Simulation summary

Au7Ag2 (P-31m), (0001) facet, t_film = 14.2 Å by DFT-HSE06 (remark: doubtful: it includes the strain energy of another functional's geometry) → surface energy σ 0.74 J m⁻²
Ti4RhAg (P4/mmm), (110) facet, t_film = 6.4 Å by DFT-HSE06 → E_vac − E_F 4.02 eV
Sr2Zn4In3Ge (C222), Tl atom occupying an In lattice site (Tl_In) (4-fold site), on 1 of 9 sublattice sites by DFT-r2SCAN → DOS within ~0.4 eV of E_F 0.361 states/eV per atom
CaMg6Zn6 (P6/mmm) by TM → DOS within ~0.4 eV of E_F 0.308 states/eV per atom
RuRhAl12 (Amm2), neutral Al vacancy (next to 9 Al, 1 Rh and 1 Ru), 28-atom cell by DFT-PBEsol → mean radial displacement of the defect's first coordination shell (positive outward) -0.119 angstrom, maximum host-atom displacement 0.362 angstrom
U2N2Te (I4/mmm), (101) surface, 7.3 Å film by r²SCAN+SOC → DOS within ~0.2 eV of E_F 0.584 states/eV per atom, highest spin magnetic moment among all atomic sites 1.941 μ_B, maximum on-site orbital magnetic moment (absolute value) 1.228 μ_B
γ-PdCl2, two-dimensional crystal, 1-layer by rev-vdW-DF2 → valence band maximum below the vacuum level 6.48 eV
CuZn8 (I4/mmm), (110) facet, t_film = 11.4 Å by DFT-r2SCAN → E_vac − E_F 4.44 eV
stannite Cu2HgSnSe4 (I-42m), Pt substituting for Sn, 1 in 4 by DFT-r2SCAN → unit-cell edge length a 5.848 angstrom, mean dopant–neighbour distance over the 4 closest atoms 2.430 angstrom, ΔV_atom/V_atom -1.851 %
FeN2 (Pnnm), (010) surface, 11.4 Å film by DFT-PBEsol → surface energy σ 1.37 J m⁻²
Hf2CN (P4/nmm), (110) facet, t_film = 11.4 Å by AM05 (remark: doubtful: it includes the strain energy of another functional's geometry) → surface energy σ 1.85 J m⁻²
Ta6Mo (I4/mmm), Sn substituting for Ta (site 2 of 3), 1 in 30 by DFT-HSE06 → energy of substitution -0.56 eV
CrPt2Pd (P4/mmm), Mn atom occupying a Cr lattice site (Mn_Cr), on 1 of 8 sublattice sites by DFT-HSE06 (remark: doubtful) → total spin moment per cell 23.05 μ_B
Ga7Te10 (R32), Mo atom occupying a Te lattice site (Mo_Te) (site 2 of 5), on 1 of 20 sublattice sites by DFT-r2SCAN → total spin moment per cell 4 μ_B, highest spin magnetic moment among all atomic sites 3.242 μ_B
cubic perovskite BaZrO3, Gd atom occupying a Ba lattice site (Gd_Ba), 25% Gd substitution by DFT-PBEsol → unit-cell edge length a 4.143 angstrom, mean dopant–neighbour distance over the 12 closest atoms 2.815 angstrom, ΔV_atom/V_atom -2.685 %
ScFe6Ge6 (P6/mmm) by DFT-r2SCAN (remark: not the ground state) → unit-cell edge length a 5.057 angstrom, lattice constant c 8.138 angstrom, density 7.516 g/cc, nearest-neighbor distance averaged over all atoms 2.531 angstrom, shortest nearest-neighbor distance 2.497 angstrom [experiment: a = 5.069, c = 8.077 Å (HfFe6Ge6 type)]
Pb8Se3Te5 (Pmm2) by DFT-r2SCAN → calculated largest eigenvalue gap in the neighborhood of the Fermi level 0.703 eV, calculated HOMO-LUMO gap 0.703 eV
Ru (Fm-3m), (110) facet, t_film = 16.0 Å by AM05 → DOS within ~0.2 eV of E_F 1.171 states/eV per atom
CaCo2P2, film with its surfaces parallel to the (100) planes, approximately 8 Å thick, indexed in the unit cell of the ordered structure by DFT-HSE06 → calculated band gap 0.00 eV
Cs2CaCdI6 (P-3m1), (10-10) facet, t_film = 21.4 Å by r²SCAN+D4 → conduction band minimum below the vacuum level 2.85 eV
stannite Cu2CdSnSe4 by PBE0 → calculated HOMO-LUMO gap 1.308 eV
Sr3Au2Al7 (C2/m) by SG4 → DOS within ~0.4 eV of E_F 0.426 states/eV per atom
Sn3Ge4C (P3m1) by r²SCAN+rVV10 → DOS within ~0.2 eV of E_F 0.119 states/eV per atom
TiNbGaC (P-6m2), Si substituting for C, 12.5% Si by DFT-PBEsol → DOS within ~0.4 eV of E_F 0.367 states/eV per atom
NiAu2In, film with its surfaces parallel to the (100) planes, ~8 Å slab cut parallel to {110} of the tetragonal parent structure, with Ag occupying the outermost In sites by HSEsol → calculated band gap 0.00 eV
HfZrO4 (I41/amd), (110) facet, t_film = 3.6 Å by DFT-PBEsol → valence band maximum below the vacuum level 5.90 eV
Hf4PdCu (Cmmm) by MS-PBEl → DOS within ~0.4 eV of E_F 0.620 states/eV per atom
CaIr2O6 (P-31m), (10-11) facet, t_film = 6.6 Å by DFT-PBEsol → DOS within ~0.2 eV of E_F 0.648 states/eV per atom, spin polarization near the Fermi level 6.32 %, highest spin magnetic moment among all atomic sites 0.175 μ_B
MoSSe (Pnnm), sheet, 3 layers by rVV10 → conduction band minimum below the vacuum level 4.32 eV
TaNi3Al2 (P4/mmm) by DFT (LDA) → DOS within ~0.4 eV of E_F 0.648 states/eV per atom
Zn3CdSe4 (Amm2) by DFT-HSE06 → photon energy at which the absorption coefficient reaches 10 μm⁻¹ 3.784 eV, R(589 nm) 18.67 %, refractive index at 589 nm 2.522, extinction coefficient at 589 nm 0.008, refractive index at 193 nm 2.364, extinction coefficient at 193 nm 1.613
Zr3Mn3Ge2Si, film with its surfaces parallel to the (10-10) planes, approximately 11 Å thick, indexed in the unit cell of the ordered structure by DFT-r2SCAN → E_vac − E_F 3.56 eV